r²SCAN run on Ru (space group P63/mmc), ordered substitutional alloy with Ag occupying 1/16 of the Ru sites, Ru15Ag (P-6m2), uncharged cell, stretched in the [0001] direction with all other strains free to relax (remark: run without spin, though a magnetic state lies lower at the highest stress) finished: true stress at 12.5% elongation = 31.5 GPa, true stress at 15% elongation = 31.6 GPa, true stress at 17.5% elongation = 31.3 GPa, true stress at 20% elongation = 30.2 GPa
PBEsol run on Mo (space group Im-3m), ordered substitutional alloy with Rh occupying 1/16 of the Mo sites, neutral Mo15Rh supercell, space group Pm-3m, uniaxial tension along [100], transverse stresses relaxed finished: true stress at 1% elongation = 3.46 GPa, true stress at 2.5% elongation = 8.21 GPa, true stress at 5% elongation = 15.0 GPa, true stress at 7.5% elongation = 20.0 GPa, true stress at 10% elongation = 23.0 GPa, true stress at 11.2% elongation = 23.5 GPa
PBEsol run on TaAl3 (space group I4/mmm), D022 structure, under a constant hydrostatic pressure of 8 GPa, in tension along [001], other stresses relaxed, stress and strain counted from the hydrostatic state finished: true stress at 15% elongation = 33.5 GPa
RPBE run on InAs (space group F-43m), in tension along [210], other stresses relaxed finished: true stress at 1% elongation = 0.55 GPa, true stress at 2.5% elongation = 1.38 GPa, true stress at 5% elongation = 2.70 GPa, true stress at 7.5% elongation = 3.94 GPa, true stress at 10% elongation = 5.07 GPa, true stress at 12.5% elongation = 6.03 GPa
r²SCAN run on ZnO (space group P63mc), wurtzite structure, under a constant hydrostatic tension of 2 GPa, in tension along [2-1-10], other stresses relaxed, stress and strain counted from the hydrostatic state finished: true stress at 15% elongation = 15.7 GPa, true stress at 17.5% elongation = 17.0 GPa, true stress at 18.2% elongation = 17.3 GPa, true stress at 20% elongation = 16.6 GPa
PBEsol run on InN (space group P63mc), wurtzite phase, under uniaxial tensile stress in the [0001] direction finished: true stress at 20% elongation = 21.5 GPa